Calculated properties

compound	space group	system	method	remark	result
hydroxylated wurtzite ZnO(10-10), with 3.0 terminal OH, 3.0 bridging OH and 3.0 H2O per nm²	-	surface Zn atom (bonded to 4 O; 2.6 Å below the surface's top heavy atom; one of 8 alike)	HSE06 ΔSCF on r²SCAN+rVV10 geometries	-	core-level Zn 2p3/2 binding-energy shift (relative to the substrate's own line) 0.23 eV
a-Si3N4 with 4.3 NH2/nm² and 4.3 NH/nm²	-	surface N atom (bonded to 2 H and Si, and to Hf of the adsorbate; 0.1 Å above the adsorbate-free surface's top heavy atom) beside intact adsorbed HfBr4, coverage 0.86 per nm²	r²SCAN ΔSCF on r²SCAN+rVV10 geometries	its lab check passed, but had no case like this; one small patch, and a learned potential made the glass; the surface is metastable, as it has a lower form; at best metastable, as a reacted form is lower	core-level N 1s binding energy (from the vacuum level of the adsorbate-free surface, calibrated to one measured line) 403.37 eV; core-level N 1s binding-energy shift (relative to the substrate's own line) 2.35 eV; initial-state part of the N 1s shift (relative to the substrate's own line) 1.76 eV; final-state (screening) part of the N 1s shift (relative to the substrate's own line) 0.59 eV
Ru(0001) (clean surface)	-	(diisopropylamino)silane adsorbed on a full inhibitor layer of (dimethylamino)trimethylsilane (bound by SiMe3(NMe2) → SiC5H14N* + ½ H2; 1.9 per nm²), 1.57 nm² cell, gas at 10 Pa	transition-state theory on r²SCAN+rVV10	not checked against measurements; with estimated vibrations	log10 of the equilibrium fractional coverage by the intact molecule, ignoring reactions (250 °C) -9.2
coincidence interface of RuAl(110) with Ti(0001)	-	matched at 10:18 surface cells, rotated by 5.3°, Ti strained by -2.2% and -4.2%	r²SCAN+rVV10	not checked against measurements; an idealized interface; the partner is strained, as a thick film wouldn't be	work of cleaving inside the RuAl, leaving its interfacial layer attached 4.75 J/m²
LuAu2In	Fm-3m	-	RPBE + Boltzmann transport with electron-phonon scattering	the same calculation in r2SCAN missed its lab check	phonon-limited resistivity at 295 K 16.6 μΩ cm; electron mean free path at 295 K, as ρλ over the phonon-limited resistivity 6.49 nm
bare NiAl(110) surface	-	surface Ni atom (bonded to 6 Al and 4 Ni, and to Cl of the adsorbate; 0.2 Å below the adsorbate-free surface's top heavy atom; one of 2 alike) beside reacted MoOCl4 (split into Cl3MoO (on Al and Ni) and Cl (on Al and Ni)), coverage 1.08 per nm²	r²SCAN on r²SCAN+rVV10 geometries	other products may be lower	Bader charge of Ni (ground state) -1.33 e; Bader charge of Ni (with the core hole, counting its charge) -0.60 e; range of the initial-state Ni 2p3/2 shifts over the like atoms (highest less lowest) 0.12 eV
Hf in place of one Co atom 3.0 Å below the Co/Si-terminated CoSi(100) surface	-	-	rev-vdW-DF2	-	height of Hf above the clean surface's top atoms -2.59 Å; displacement of Hf from the lattice site 0.49 Å; distance from Hf to the nearest Co 2.50 Å; distance from Hf to the nearest Si 2.56 Å; Bader charge of Hf 1.33 e; largest displacement of a host atom 0.84 Å
Mo(110) (clean surface)	-	reaction Ru(tmm)(CO)3 → C7H5O3Ru* + H* (by C-H scission; Ru(tmm)(CO)3 = tricarbonyl(trimethylenemethane)ruthenium) at a full inhibitor layer of acetic acid (bound by AcOH → C2H3O* + O* + ½ H2; 3.9 per nm²), less one molecule per cell,, 1.54 nm² cell, gas at 10 Pa	transition-state theory on r²SCAN+rVV10	not checked against measurements; no path to this product was searched; with estimated vibrations	log10 of the reverse rate constant in s⁻¹ (250 °C) 1.7
TiSi	Pnma	B on Si's site	LAK + defect scattering theory	not checked against measurements; only the initial slope, as a whole at.% may add far less; may not be converged with the cell's size	residual resistivity in the dilute limit (averaged over directions) 6.49 μΩ cm per at.%
a-Ga-Zn-O (cation ratio Ga:Zn = 1:1)	-	O atom (bonded to 1 Ga and 3 Zn; 3.00 Å from the defect) at interstitial H (charge +1; as a hydroxyl; nearest metals Zn at 2.3 Å, Zn at 2.4 Å, Zn at 2.5 Å, Zn at 2.8 Å and Zn at 3.2 Å)	r2SCAN	not checked against measurements; a learned potential made the glass; without the cell's charged background, about 0.2 eV higher per unit of positive charge; with the core hole its sign may differ	initial-state O 1s binding-energy shift (relative to its element's mean in the defect-free film) 0.99 eV; initial-state O 1s binding-energy shift (relative to the same atom without the defect) 0.18 eV
Sc-terminated ScSi(010) with one Si atom 0.4 Å below the surface replaced by C	-	axes c < a < b	BEEF-vdW on rescaled rev-vdW-DF2 geometries	the same calculation in rev-vdW-DF2 missed its lab check on pure metals	substitution energy (C taken from gaseous CH4 minus 2 H2, Si returned to solid Si) 3.25 eV
adsorbate-free Pt(111)	-	one impact of a neutral 4 eV Xe atom, incident at 45° from the normal, on a line that passes 1.69 Å from Pt at the top and 0.41 Å from Pt at the top, slab at 0 K, depths below the host's highest atom, negative above it	r²SCAN molecular dynamics	one trajectory, not a mean	kinetic energy of the slab (at 1.3 fs) 0.00 eV; kinetic energy of the slab (at 27.2 fs) 0.00 eV; kinetic energy of the slab (at 53.7 fs) 0.00 eV; kinetic energy of the slab (at 80.2 fs) 0.00 eV; kinetic energy of the slab (at 107.3 fs) 0.02 eV; kinetic energy of the slab (at 131 fs) 0.27 eV
bare NiSi (010) substrate (Pnma axes, b < a, c)	-	surface Si atom (bonded to 4 Ni and Si, and to O of the adsorbate; level with the adsorbate-free surface's top heavy atom) beside reacted WOCl4 (split into Cl3OW (on Ni and Si) and Cl (on Si)), coverage 0.89 per nm²	r²SCAN+rVV10	the thin slab distorts; the surface is metastable, as it has a lower form; other products may be lower	shortest bond length Si-Ni 2.30 Å; longest bond length Si-Ni 2.42 Å; bond length Si-Si 2.43 Å; bond length Si-O (to the adsorbate) 1.68 Å
gas-phase dissociation ZrMe3⁻ → ZrMe2⁻ + CH3	-	-	ωB97M-V//ωB97X-D3(BJ)	not checked against measurements	dissociation energy at 0 K 2.95 eV
HfSiO4-on-silicon system with (001) substrate orientation	-	O atom (bonded to 2 Si at 1.65 to 1.70 Å and 1 Hf at 2.18 Å; 4.4 Å into the amorphous HfSiO4 from the interface) in a stack	HSE06	one small model of the interface	intrinsic-atomic-orbital (IAO) charge of O (ground state) -0.86 e
monoclinic InGaZnO4	#10	lithium-fluorine pair (Li_Zn–F_i), with its cations ordered, in its lowest form at each charge	DD-r²SCAN	the pair may not be bound; not checked against measurements	transition level above valence band (-1/-2) 2.10 eV; pressure coefficient of the transition level's height above the valence band (-1/-2) -11 meV/GPa; pressure coefficient of the transition level's depth below the conduction band (-1/-2) 34 meV/GPa
gas-phase reaction InMe2(OPh) → InMe2 + OPh	-	-	CCSD(T)//PBE0-D3(BJ)	not checked against measurements	bond dissociation enthalpy at 298 K 288.2 kJ/mol
gas-phase protolysis Ru(EtCp)2 + N2H4 → Ru(NH2NH)(EtCp) + EtCpH	-	EtCpH: 1-ethylcyclopentadiene	r²SCAN-D4//ωB97X-D3(BJ)	the same calculation in ωB97M-V missed its lab check on transition metals' reaction enthalpies	reaction enthalpy at 298 K 216.0 kJ/mol
neodymium substituting for aluminum at the 180-degree domain wall on (10-10) in wurtzite AlN	-	the zigzag inversion boundary IDB*, charge 0, one defect per 93 Å² of wall	r²SCAN+rVV10	-	shortest bond of Nd (at its best place at the wall) 2.22 Å; Bader charge of Nd (at its best place at the wall) 1.84 e; shortest bond of Nd (in its preferred domain) 2.22 Å; Bader charge of Nd (in its preferred domain) 1.83 e
hydroxylated α-Al2O3(0001), with 15.3 bridging OH per nm²	-	O atom (in C2H6AlO3; bonded to O and Al; accepting an H bond from O) of the adsorbed product of the step O-AlMe2* + O3 → O-AlMe(OOOMe)* (earlier: AlMe3 monomer binds at O-H and loses Me as CH4), coverage 0.73 per nm²	r²SCAN ΔSCF on r²SCAN+rVV10 geometries	not checked against measurements; the product may have lower forms	core-level O 1s binding-energy shift (relative to O bonded to O in gaseous O3) -5.83 eV; initial-state part of the O 1s shift (relative to O bonded to O in gaseous O3) -4.02 eV; final-state (screening) part of the O 1s shift (relative to O bonded to O in gaseous O3) -1.81 eV
amorphous TiO2 with 4.1 OH per nm²	-	reaction [C5H5N]H* + HfCl4 → [C5H5N]HfCl3* + HCl at a full inhibitor layer of pyridine (bound by pyridine + H* → C5H6N*; 1.4 per nm²), less one molecule per cell,, 1.46 nm² cell, gas at 10 Pa	transition-state theory on HSE06-D3(BJ)//r²SCAN+rVV10	not checked against measurements; one patch of a glass that a learned potential made; with estimated vibrations	log10 of the rate constant of the reaction from the adsorbed state in s⁻¹ (250 °C) -16.1
unsupported 8-cation-layer (110) slab cleaved from ferroelectric o-HfO2 (Pca21)	-	polar axis c, bare	r²SCAN+rVV10	the same calculation in HSE06 missed its lab check; the k-mesh can miss a band edge	ionisation energy (from the bulk band edge, mean of both faces) 6.24 eV
gas-phase reaction CH3CH(CH3)OH → CH3CHCH2 + H2O	-	-	ωB97M(2)//PBE0-D3(BJ)	the same calculation in ωB97M-V missed its lab check on main-group barriers	activation enthalpy at 298 K (one step) 268.7 kJ/mol
Mo2CoB2	Immm	r2SCAN structure, axes a < b < c	LAK	-	ballistic conductance per area (across the (001) plane) 0.589 ×10¹⁵ S/m²; ballistic conductance per area (across the (100) plane) 0.739 ×10¹⁵ S/m²; ballistic conductance per area (across the (010) plane) 0.843 ×10¹⁵ S/m²; ballistic conductance per area (across the (110) plane) 0.765 ×10¹⁵ S/m²; ballistic conductance per area (across the (101) plane) 0.721 ×10¹⁵ S/m²; ballistic conductance per area (across the (011) plane) 0.780 ×10¹⁵ S/m²